Simulation summary

Q: What does bond-order (force field) give for the (110) surface plane of zinc-blende ZnTe (10.7 Å thick layer)?
A: The surface formation energy is 0.7 J/m2.
Experimentally, it has a surface energy of 0.56 J/m² ((110) face, fracture energy, fracture experiments).

Q: What does PBE+D3(BJ) give for an ultrathin sheet of As [No. 64] (2 monolayers)?
A: The average nearest-neighbor distance is 2.477 angstrom, the vertical distance between the top and bottom atoms is 7.820 angstrom and the mean interlayer spacing ⟨d⟩ is 5.396 angstrom.

Task: estimate the revTPSS result for an ultrathin sheet of P-AuBr (1-layer-thick film).
Answer: calculated VBM–CBM gap 2.2 eV

Q: What does r2SCAN give for silicon incorporated on the iridium sublattice (SiIr) in rutile IrO₂ (on 1 of 8 sublattice sites)?
A: The energy of substitution is -4.9 eV.

Task: estimate the PBE+D3(BJ) result for W₂MoS₅Te [No. 8].
Answer: hole effective mass mh* harmonically averaged over directions 0.819 m0

Task: estimate the MACE-MPA-0 (machine-learned potential) result for Nb₂WMo₂ [No. 139].
Answer: E_form -0.1 eV atom⁻¹

Q: What does PBEsol give for ordered MgS₀.₂₅Se₀.₇₅ [No. 6]?
A: The calculated widest DOS gap near the Fermi level EF is 2.668 eV and the calculated ε(lowest unoccupied) − ε(highest occupied) is 2.668 eV.

Task: estimate the PBE result for the (11-20) surface of Si3GeSn2 [P3m1] (6.3 Å film, hydrogen-capped).
Answer: calculated Eg^dir 1.401 eV